Simulation summary

Compound	Space group	Case	Theory	Remark	Result	experiment
CaSnO3	P4/mbm	-	N12-SX	-	onset of strong absorption (10 per μm) 5.308 eV; reflectance at 589 nm 9.430 %; refractive index at 589 nm 1.886; extinction coefficient at 589 nm 0.000; refractive index at 193 nm 2.194; extinction coefficient at 193 nm 0.296	-
MgAl₂HfO₆	P3̄m1	-	rev-vdW-DF2	-	onset of strong absorption (10 per μm) 5.082 eV; reflectance at 589 nm 11.20 %; refractive index at 589 nm 2.006; extinction coefficient at 589 nm 0.002; refractive index at 193 nm 1.989; extinction coefficient at 193 nm 0.564	-
Li2CuPS4	I-42m	-	DFT-HSE06	-	onset of strong absorption (10 per μm) 3.296 eV; reflectance at 589 nm 18.96 %; refractive index at 589 nm 2.542; extinction coefficient at 589 nm 0.000; refractive index at 193 nm 2.630; extinction coefficient at 193 nm 1.324	-
CuHSe	Ama2	-	B3PW91	-	onset of strong absorption (10 per μm) 3.089 eV; reflectance at 589 nm 26.13 %; refractive index at 589 nm 3.091; extinction coefficient at 589 nm 0.040; refractive index at 193 nm 2.295; extinction coefficient at 193 nm 1.462	-
YAlO₂S	P4mm	-1.2% biaxial strain parallel to (001)	LAK	-	onset of strong absorption (10 per μm) 5.122 eV; reflectance at 589 nm 12.77 %; refractive index at 589 nm 2.112; extinction coefficient at 589 nm 0.000; refractive index at 193 nm 2.825; extinction coefficient at 193 nm 0.817	-
CsKGe₂P₂	P3m1	-	SCAN0	-	onset of strong absorption (10 per μm) 2.953 eV; reflectance at 589 nm 25.68 %; refractive index at 589 nm 3.053; extinction coefficient at 589 nm 0.056; refractive index at 193 nm 1.700; extinction coefficient at 193 nm 2.223	-
Ag2ZnSnSTe3	Cm	-2% biaxial strain in the (001) plane	DFT-r2SCAN	doubtful: so small a gap may close between the k-points	onset of strong absorption (10 per μm) 1.766 eV; reflectance at 589 nm 28.71 %; refractive index at 589 nm 3.119; extinction coefficient at 589 nm 0.731; refractive index at 193 nm 1.701; extinction coefficient at 193 nm 2.119	-
YLuTa2N4O2	Fmm2	-	mBEEF	-	onset of strong absorption (10 per μm) 1.921 eV; reflectance at 589 nm 31.86 %; refractive index at 589 nm 3.465; extinction coefficient at 589 nm 0.634; refractive index at 193 nm 2.111; extinction coefficient at 193 nm 1.410	-
Ti2Cl3Br3	Amm2	+1.5% biaxial strain in the (010) plane	r2SCAN+D3(BJ)	-	onset of strong absorption (10 per μm) 1.226 eV; reflectance at 589 nm 12.30 %; refractive index at 589 nm 2.047; extinction coefficient at 589 nm 0.230; refractive index at 193 nm 1.568; extinction coefficient at 193 nm 1.033	-
InGaB₂As₄	Cm	-	r2SCANh	-	onset of strong absorption (10 per μm) 2.683 eV; reflectance at 589 nm 32.50 %; refractive index at 589 nm 3.640; extinction coefficient at 589 nm 0.196; refractive index at 193 nm 2.018; extinction coefficient at 193 nm 3.083	-
4H-Ge	-	shear strain of +3% between the [112̄0] and [11̄00] directions	DFT-HSE06	-	onset of strong absorption (10 per μm) 2.010 eV; extinction coefficient at 589 nm 0.616; refractive index at 193 nm 1.188; extinction coefficient at 193 nm 2.872	unstrained Ge (diamond, Fd-3m): refractive index 4 (298 K)
BaCaMg₄As₄	Cmmm	-	CAM-B3LYP	-	onset of strong absorption (10 per μm) 4.558 eV; reflectance at 589 nm 20.10 %; refractive index at 589 nm 2.626; extinction coefficient at 589 nm 0.000; refractive index at 193 nm 3.028; extinction coefficient at 193 nm 2.314	-
SrGe3Te4	Pm	-	WC	-	onset of strong absorption (10 per μm) 0.981 eV; reflectance at 589 nm 52.42 %; refractive index at 589 nm 4.384; extinction coefficient at 589 nm 2.805; refractive index at 193 nm 1.108; extinction coefficient at 193 nm 1.938	-
CaSiF₆	R3̄	uniaxially strained by +2% along [0001]	DFT-HSE06	-	onset of strong absorption (10 per μm) 10.97 eV; reflectance at 589 nm 1.702 %; refractive index at 589 nm 1.300; extinction coefficient at 589 nm 0.000; refractive index at 193 nm 1.337; extinction coefficient at 193 nm 0.000	-
Mg₂AsN₃	Cmc2₁	shear strain of +1.12% between the [100] and [001] directions	HLE17	-	onset of strong absorption (10 per μm) 4.376 eV; reflectance at 589 nm 13.17 %; refractive index at 589 nm 2.139; extinction coefficient at 589 nm 0.000; refractive index at 193 nm 2.632; extinction coefficient at 193 nm 0.683	-
Sn₂STe	Amm2	-	DFT-HSE06	-	onset of strong absorption (10 per μm) 1.004 eV; reflectance at 589 nm 56.66 %; refractive index at 589 nm 4.144; extinction coefficient at 589 nm 3.432; refractive index at 193 nm 1.043; extinction coefficient at 193 nm 2.041	-